{"compound": "α-cristobalite SiO2(101) with 4.9 Q³ silanols/nm²", "system": "surface O atom (bonded to Si, and to Hf of the adsorbate; 0.4 Å below the adsorbate-free surface's top heavy atom) beside the adsorbed product of the step Hf-O-H* + HfCl4 → Hf-O-HfCl3* + HCl (earlier: HfCl4 binds at O-H and loses Cl as HCl, then H2O replaces the grafted group's Cl with OH, releasing HCl (three times)), coverage 0.61 per nm²", "method": "PBEsol ΔSCF on r2SCAN+rVV10 geometries", "remark": "its lab check passed, but had no case like this; the product may have lower forms", "O 1s core-electron binding energy (CEBE) from the adsorbate-free substrate's vacuum level on a scale anchored to one measured line [eV]": 537.37, "ΔE_B(O 1s) relative to the substrate line [eV]": -0.57}